r2SCAN meta-GGA gives Va(Pd)^{0} in Sr3Pd (Cmcm, orthorhombic) (24-site supercell) a density of states within about 0.4 eV of the Fermi level of 0.758 states/eV per atom.